single Ru adatom on 1 ML pseudomorphic Pt/W(110) by r2SCAN+rVV10 (remark: this method missed its lab check on metal adatoms; the added element's arrangement is assumed) → adatom adsorption energy E_ads (gas-phase atom as zero, negative if bound) -4.229 eV
reaction Rh(cod)(Cp)* + O* → Rh(cod)* + cyclo[CH(O)CHCHCHCH]* on Rh(111), cod: 1,5-cyclooctadiene by harmonic transition-state theory on RPBE//rev-vdW-DF2 (remark: only an estimate, as no saddle converged) → log10 of the forward rate constant in s⁻¹ at 200 °C, per site at unit coverages 5.2, log10 of the forward rate constant in s⁻¹ at 300 °C, per site at unit coverages 6.6, log10 of the forward rate constant in s⁻¹ at 400 °C, per site at unit coverages 7.5, base-10 logarithm of the per-site reverse rate constant in s⁻¹ at 300 °C and unit coverages 2.7
gas-phase silyl group transfer between WCl₅ and SiHCl₃ producing W(SiCl₃)Cl₄ and HCl by transition-state theory with Eckart tunneling on ωB97M-V//ωB97X-D3(BJ) (ωB97X-V for some structures) (remark: not checked against measurements; strong spin-orbit coupling is left out) → log10 of the high-pressure-limit rate constant (cm³ molecule⁻¹ s⁻¹) at 100 °C -33.7, log10 of the high-pressure-limit rate constant (cm³ molecule⁻¹ s⁻¹) at 200 °C -29.6, log10 of the high-pressure-limit rate constant (cm³ molecule⁻¹ s⁻¹) at 300 °C -26.9, log10 of the high-pressure-limit rate constant (cm³ molecule⁻¹ s⁻¹) at 400 °C -25.0
glassy Al₂O₃, reaction Al-O + H2 → Al-H + H-O of one molecule with one Al-O bond, at the bond giving the lowest saddle point located by r2SCAN+rVV10 (remark: barely checked against measurements; a learned potential made the glass; probably about 0.2 eV too low, to judge by coupled cluster on molecules; the search is unsure in glasses with a metal) → activation energy Ea from the lowest-energy pre-reaction state at the bond 0.29 eV
sinoite (Si₂N₂O), vacancy on the Si sublattice (V_{Si}), charge +1, spin 1/2, about C1 symmetry, nucleus: Si with 1 O at 1.62 Å and 3 N at 1.71 to 1.74 Å, 3.49 Å from the atom with the most spin by r2SCAN on HSE06 geometries (remark: the state is in doubt) → site spin magnetisation (Voronoi-cell integration) 0.001 electrons
dissociation of adsorbed Co(CO)₃(NO) into adsorbed Co(CO)₃ and NO on Si-terminated CoSi₂(111) with 2.7 preadsorbed O atoms per nm², 1.12 nm² of surface per periodic cell by harmonic transition-state theory on r2SCAN+rVV10//rev-vdW-DF2 (remark: the same calculation in rev-vdW-DF2 missed its lab check on clean surfaces' barriers; the surface itself rearranges; DFT didn't follow the whole path) → log10 k_fwd (s⁻¹) at 200 °C 5.4, log10 k_fwd (s⁻¹) at 300 °C 6.6, log10 k_fwd (s⁻¹) at 400 °C 7.4, base-10 logarithm of the per-site reverse rate constant in s⁻¹ at 300 °C and unit coverages -11.1, decadic logarithm of the reactive sticking coefficient at 300 °C in the absence of blocking by the layer -5.3
bare silicon (100) with p(2×2) dimer buckling, one impact of a neutral 25 eV Cl atom, normally incident on a substrate at 0 K, aimed 0.1 Å off the outermost silicon atom, along a line 0.10 Å from top-layer silicon and 1.82 Å from silicon 1.4 Å beneath the top, when the projectile experiences its largest force by r2SCAN+rVV10 on r2SCAN geometries (remark: not checked against measurements; one trajectory, not a mean) → potential energy relative to the slab at rest and the projectile at infinity 9.34 eV
Ru(C6H6)(chd) adsorbed on Ru(10-15) precovered with 11.8 H per nm², 1.69 nm² cell, chd: 1,3-cyclohexadiene by rev-vdW-DF2 (remark: this method missed its lab check on clean surfaces) → energy of adsorption (negative = exothermic) -2.64 eV
Mn5Si3-type Ti₅Si₃ by r2SCAN + Boltzmann transport (remark: this method missed its lab check) → phonon-limited electron mean free path at 295 K along the a axis, calculated as ρλ divided by the phonon-limited resistivity 4.42 nm, electron mean free path λ along c at 295 K, from the ρλ product and the phonon-limited resistivity 5.36 nm, current-weighted electron mean free path along the a axis at 295 K 4.62 nm, λe along c (current-weighted, T = 295 K) 5.61 nm
amorphous Si₃N₄ film surface with NH₂ and NH site densities of 4.3 and 4.3 nm⁻², respectively, reaction [C2H3O2]* + Hf(NMe2)4 → NMe2* + [C2H3O2]Hf(NMe2)3 (Hf(NMe2)4 = tetrakis(dimethylamido)hafnium) at a full inhibitor layer of acetic acid (bound by AcOH + NH2* → C2H3O2* + NH3; 4.3 per nm²), less one molecule per cell,, cell footprint 1.16 nm² by rev-vdW-DF2//r2SCAN+rVV10 (remark: not checked against measurements; its edge-sharing tetrahedra may be unusually reactive; one patch of a glass that a learned potential made; the slab has a lower form) → energy change of reaction from isolated reactants to adsorbed products -1.57 eV
bcc Mo(110) / Y-terminated C15 Al2Y(111) junction, bottom-to-top order, 23:6 surface-cell match, maximum strain 1.5%, 9° twist between close-packed rows of successive crystals by r2SCAN (remark: an idealized interface) → net Bader charge per unit area of the lower Mo -4.2 e/nm², net Bader charge per area of the upper Al₂Y 4.2 e/nm²
two-atom system of uncharged Sn and Os in free space, zero of energy at infinitely separated atoms, lowest electronic state obtained by scalar-relativistic r2SCAN (remark: not checked against measurements) → two-body interaction energy at 0.9 Å separation 464.1 eV, two-body interaction energy at 1 Å separation 293.1 eV
amorphous gallium zinc oxide with an atomic Ga:Zn ratio of 5:1, O atom (bonded to 3 Ga at 1.85 to 1.98 Å), defect-free, melt-quenched sample 1 by r2SCAN with semicore states (remark: such values missed their lab check; a learned potential made the glass; the sign means little, as η is near 1) → ¹⁷O NMR quadrupolar coupling parameter C_Q 4.26 MHz
monoclinic HfO₂, B in an interstitial position (Bᵢ), charge -2, spin 1/2, about C1 symmetry, nucleus: Hf with 7 O at 2.05 to 2.24 Å, 4.72 Å from the atom with the most spin by DD-PBE0 on HSE06 geometries (remark: hardly checked against measurements for such a metal; this charge is never the stable one; the orbital term is left out, and may be large; the isotropic part lacks core polarization) → ¹⁷⁷Hf isotropic hyperfine parameter a_iso 20.2 MHz, ¹⁷⁷Hf anisotropic hyperfine parameter b (A∥ = a + 2b) 1.36 MHz
a-SiO₂ slab with 4.1 surface OH per nm², reaction O-H* + HfCp(NMe2)3 → O-Hf(C5H5)(NMe2)2* + HNMe2 (HfCp(NMe2)3 = (cyclopentadienyl)tris(dimethylamido)hafnium) at a full inhibitor layer of butanoic acid (bound by nPrCOOH + OH* → C4H7O2* + H2O; 3.4 per nm²), less one molecule per cell,, cell footprint 1.45 nm² by HSE06-D3(BJ)//r2SCAN+rVV10 (remark: not checked against measurements; one patch of a glass that a learned potential made; the slab has a lower form) → energy change of reaction from isolated reactants to adsorbed products -2.08 eV
a-TiO₂ slab with 4.1 surface OH per nm², MoO2Cl2 adsorbed on a full inhibitor layer of ethanol (bound by EtOH + OH* → C2H5O* + H2O; 4.1 per nm²), cell footprint 1.46 nm² by r2SCAN+rVV10 (remark: not checked against measurements; one patch of a glass that a learned potential made) → adsorption energy for molecular (undissociated) adsorption, negative if favorable -1.10 eV
a-InGaZnO₄ (low density, 5.24 g/cc), O atom (bonded to 1 In and 2 Ga; 3.34 Å from the defect) at an O vacancy (charge 0; the missing O was bonded to 2 Ga and 1 Zn; nearest metals Zn at 1.5 Å, Ga at 1.5 Å, Ga at 2.6 Å, In at 3.3 Å and In at 3.8 Å) by r2SCAN (remark: not checked against measurements; a learned potential made the glass; includes a lasting rearrangement of the glass; with the core hole its sign may differ) → initial-state O 1s core-level shift (CLS) from the mean O binding energy in the defect-free film -0.38 eV, initial-state contribution to the O 1s binding energy shift, referenced to the same atom with no defect present -0.58 eV
180° domain boundary on (112̄0) in wurtzite Al₀.₈₃₃Gd₀.₁₆₇N, armchair IDB, one randomly generated alloy supercell, N = 240 sites by r2SCAN+rVV10 → d_mean(Al) inside a domain 1.915 angstrom, d_mean(Gd) inside a domain 2.244 angstrom, d_mean(Al) at the domain wall 1.912 angstrom, d_mean(Gd) at the domain wall 2.249 angstrom
periclase (MgO), substitutional C impurity at the O site (C_{O}) by HSE06 → zero-phonon transition energy for hole capture by the q = -1 defect 3.73 eV, dFC (hole capture, initial charge state -1) 1.18 eV, mean phonon energy ħω for hole capture at q = -1 71 meV, S (Huang–Rhys, lower bound) for h⁺ capture at q = -1 16.6, crossing-point barrier for nonradiative multiphonon hole capture by the center in charge state -1 1.37 eV, free-to-bound emission peak (radiative hole capture, initial q = -1) 2.55 eV
SiGe (F-43m), recoiling Si atom, bonded to 4 Ge, 144-atom cell at 0 K, kicked about 3° off [110], 38° from pointing at a bonded neighbour, on a line that passes 0.2 Å from the Si atom 3.9 Å ahead, one trajectory after a recoil of 20.6 eV by RPBE on r2SCAN geometries (remark: not checked against measurements) → total formation energy of the relaxed residual defects 5.48 eV
O vacancy near the interface of monoclinic HfO₂ with its (001) face on amorphous SiO₂, 5.9 Å into the monoclinic HfO2 from interface 1, total charge +2, reaction: H in the O vacancy + H on a nearby anion → the vacancy + H2 by HISS (remark: one path at one site in one model; the reactants have a lower arrangement; not checked against measurements) → activation barrier in the forward direction 1.05 eV, energy difference between final and initial states, E_f − Ei 0.93 eV
non-crystalline Cu₆₅C₃₅, rapidly cooled from the melt, vibrations excluded by LDA + Kubo-Greenwood on PBEsol geometries (remark: the same calculation in r2SCAN missed its lab check on glasses; the cells have too few levels near the Fermi level for a sure extrapolation; the true value may be far higher, owing to localization; some light atoms bonded to each other; not fully relaxed; a learned potential made the glass) → residual (temperature-independent) part of the resistivity 322 μΩ cm
gas-phase dissociation c-C4F8 → c-C4F7 + F, parent molecule: octafluorocyclobutane by PBE0-D3(BJ)//ωB97X-D3(BJ) (remark: not checked against measurements) → bond dissociation energy at 0 K 4.67 eV
aqueous conversion of [Ag(HSO4)(H2O)3] (roughly tetrahedral, singlet, ligand bound by 1 sulfuryl O, protonated at sulfuryl O) to [Ag(HSO4)(H2O)2] (T-shaped, singlet, ligand bound by 1 sulfuryl O, protonated at sulfuryl O), balanced by liquid water; ligand, in any protonation state: sulfate by LC-ωPBE-D3(BJ)/SMD//B3LYP-D4 with no outer waters (remark: not checked against measurements) → standard Gibbs energy change (ΔG°, 25 °C) -2.2 kJ mol⁻¹
Y-substituted polar orthorhombic Hf₀.₅Zr₀.₅O₂ with Y on 18.8% of cation sites and 4.69% of the O sites vacant to compensate it, mechanically free, single Hf₁₃Zr₁₃Y₆O₆₁ SQS, monodomain, long axis as 1, polarization as 3, sign of P taken from the fluorite reference by r2SCAN+rVV10 (remark: the polar phase is strongly distorted; a more distorted form of the stress-free polar phase is lower) → C33 at fixed internal atomic coordinates 419 GPa
breakdown of SiF(CH₃)₃ already adsorbed on iridium (111) into SiF(CH₃)₂* and CH₃* by optB88-vdW//rev-vdW-DF2 (remark: the same calculation in rev-vdW-DF2 missed its lab check) → activation energy from the adsorbed reactant 1.10 eV, ETS relative to the gas-phase reactant 0.58 eV
C1 Si1 (#186), (0001)-oriented surface, 4H polytype, 20.1 Å slab, relaxed in the 1×1 cell, cut between atomic planes 1.89 Å apart, with Si outermost on one side and C on the other, on the side cut with Si outermost, for the outermost Si atom by r2SCAN (remark: may depend on the slab's thickness) → outward displacement from the ideal bulk position -0.01 angstrom, displacement parallel to the surface from the ideal bulk site 0.00 angstrom, partial charge from Bader analysis 2.06 e, nearest Si–C separation 1.879 angstrom, local magnetic moment 0.27 μ_B
*SiI₂N(CH₃)₂ → *N(CH₃)₂ + *SiI₂ on the Si-terminated (112) facet of tetragonal-phase MoSi₂ by RPBE//rev-vdW-DF2 (remark: not checked against measurements; a pose with a barely broken bond is lower) → ΔEr (each adsorbed species calculated separately) -0.32 eV
bixbyite In₂O₃, substitutional Be impurity at the In site (Be_{In}), In site, CN = 6 (O), d_avg = 2.19 Å, M = 2 μB (q = +1), 1 μB (q = 0) by HSE06 (remark: the same atoms are lower as another defect) → (+1/0) CTL above the VBM 0.87 eV, donor ionization energy (+1/0) 1.74 eV
tetragonal (P42/nmc) ZrO₂ co-doped with La on 12.5% and Ce on 6.25% of the cation sites, with compensating vacancies on 3.12% of the O sites, zero pressure, one Zr₂₆La₄Ce₂O₆₂ SQS by r2SCAN+rVV10 (remark: not checked against measurements; the tetragonal cell is distorted, and is tetragonal only on average) → ε∞ (mean) 5.12
Al1 Ni1 (#221), under (123)[1̄1̄1] shear, all other stress components relaxed by r2SCAN (remark: not checked against measurements) → engineering shear strain γ at the ideal shear strength 36.8 %
gas-phase reaction SnCl3(NEt2) → SnCl3(NHEt) + C2H4 by ωB97M(2)//PBE0-D3(BJ) (remark: not checked against measurements) → one-step enthalpic barrier at 298 K 282.9 kJ mol⁻¹